Calculated properties

In4N3P (Cm); r2SCAN; total-energy difference E − E(ordered Pm) -2.811 meV/atom
TlInSn2Bi2 (Cm); HSE06 (remark: doubtful: it includes the strain energy of another functional's geometry); total-energy difference E − E(ordered Pm) -1.672 meV/atom
InBiSb2S3Te3 (Cm), ordered Cm structure with 100% unlike-atom pairs; vdW-DF-C09 (remark: doubtful: it includes the strain energy of another functional's geometry); total-energy difference E − E(ordered Pm) -2.479 meV/atom
Co3RuNi4Si4 (Cc); r2SCAN+rVV10 (remark: doubtful: it includes the strain energy of another functional's geometry); total-energy difference E − E(ordered Pm) 34.67 meV/atom
Mg2ZnHgTe4 (Pmm2); r2SCAN; total-energy difference E − E(ordered Pm) 2.983 meV/atom
MgZnO2 (Cm); LDA; total-energy difference E − E(ordered Pm) 0.427 meV/atom